DFT results

## rhombohedral Co3GaVSe8 (space group R3m, #160)
PBEsol+DMFT results
largest lasting moment of a d shell in the paramagnet: 0.212 μB
largest instantaneous moment of a d shell: 1.812 μB
mass enhancement of the quasiparticles: 1.305

## Ca4HfPtO8 (space group P2/m)
HSE results
calculated smallest direct gap: 3.225 eV
median energy of the optical transitions: 10.10 eV

## rhombohedral Ga3AlAs3Sb (space group R3m, #160), +2.4% biaxial strain in the (0001) plane, other dimensions held
HSE results
calculated smallest direct gap: 0.481 eV
energy relative to the unstrained cell: 13.41 meV/atom
mean in-plane stress, positive in tension: 3.589 GPa

## tetragonal USn (space group P4/mmm, #123)
PET-OMat-S (machine-learned potential) results
remark: doubtful: it relaxed to a cell whose proportions differ from the given one's by over 8%
formation energy: 0.06 eV per atom

## Sc3RuIr2Al3 (space group P-62m)
vdW-DF3-opt1 results
calculated band gap: 0.00 eV

## cubic TaCo2 (space group Fd-3m, #227), at 3 GPa
HSE results
magnetic moment: 0.70 μB per atom

## rhombohedral K2TeI6 (space group R-3, #148)
rVV10 results
lowest optical phonon at the zone centre (negative if imaginary): 23.55 cm⁻¹

## tetragonal Np (space group P4/nmm, #129), +3.6% biaxial strain in the (001) plane
r²SCAN results
lattice constant a: 4.735 Å
lattice constant c: 3.341 Å
density: 21.02 g/cm³
mean distance to the nearest neighbour: 2.575 Å
shortest distance from Np to its first shell of neighbours: 2.575 Å
longest distance from Np to its first shell of neighbours: 2.575 Å
experimental value: unstrained Np (β (Ad), P4/nmm): a = 4.9, c = 3.39 Å (form stable at 278-540 C); unstrained Np (β, tetragonal, P4/nmm): density 19.36 g/cm³ (phase stable 553-850 K)

## triclinic C7H5Br2NO2 (space group P-1, #2)
rVV10 results
calculated smallest direct gap: 2.663 eV

## monoclinic Ba2BiTaO6, +2% uniaxial strain along [100]
GGA-PBEsol results
energy relative to the unstrained cell: 2.937 meV/atom
uniaxial stress, positive in tension: 3.162 GPa

## Ag2LiSbSe4 (space group I-42m)
WC results
remark: without LO-TO splitting
highest zone-center phonon: 328 cm⁻¹

## tetragonal AgAlGeO4 (space group I-4, #82), +1.2% biaxial strain in the (001) plane
HSE results
calculated smallest direct gap: 2.545 eV

## rhombohedral BiPTe3 (space group R3m, #160)
PET-OMAD-S+D3(BJ) (machine-learned potential) results
formation energy: -0.03 eV per atom

## monoclinic FeV2S6 (space group C2/m, #12)
r2SCAN+D3(BJ) results
remark: doubtful
density of states within about 0.2 eV of the Fermi level: 0.309 states/eV per atom

## orthorhombic MnPt4Cd3 (space group Pmmm, #47), on the lattice of MnPt4Zn3
r²SCAN results
mean distance to the nearest neighbour: 2.647 Å
mean distance from the Cd site to its 12 nearest neighbours: 2.747 Å

## orthorhombic FePt6Pd (space group Pmm2, #25)
PBEsol+DMFT results
largest lasting moment of a d shell in the paramagnet: 2.938 μB
largest instantaneous moment of a d shell: 3.065 μB

## 3C-SiC
GGA-PBEsol results
mean electronic relative permittivity: 7.041
long-wavelength refractive index (mean over directions): 2.654
birefringence (extraordinary less ordinary index): 0.000
experimental value: electronic permittivity 6.38 (3C, 298 K), refractive index 2.64 (3C, at 620 nm, 293 K); SiC (phase not stated): size of the birefringence 0.043 (single crystal, at 589 nm)

## trigonal SrGaSiH (space group P3m1, #156), -1.2% biaxial strain in the (10-10) plane
MS2 results
remark: doubtful
hole mass (harmonic mean over directions): 0.622 m_e

## Al3N2As (space group I-4m2), +1.5% biaxial strain in the (001) plane
HSE results
calculated band gap: 0.59 eV

## orthorhombic Sc4GeSe3 (space group Cmmm, #65)
WC results
density of states within about 0.2 eV of the Fermi level: 0.450 states/eV per atom

## rhombohedral Sc8ZrC6 (space group R-3, #148), at 1.5 GPa
r²SCAN results
density of states within about 0.4 eV of the Fermi level: 0.423 states/eV per atom

## rhombohedral Ga2B2P3Sb (space group R3m, #160), +4.5% biaxial strain in the (0001) plane
r²SCAN results
volume: 18.9 Å³ per atom

## cubic HfMnIrGe (space group F-43m, #216), on the lattice of TiMnIrGe
r²SCAN results
magnetic moment: 0.00 μB per atom

## tetragonal FeRhPdMn (space group I-4m2, #119), at 9 GPa
LDA results
density of states within about 0.2 eV of the Fermi level: 0.946 states/eV per atom
mean Fermi velocity: 2.683 10⁵ m/s
largest spin moment on one atom: 2.756 μB